First-principles data

Calculations on AlGaSe<sub>3</sub> (Cmc2<sub>1</sub>) with rVV10 yield an electron effective mass of 0.12 m_e.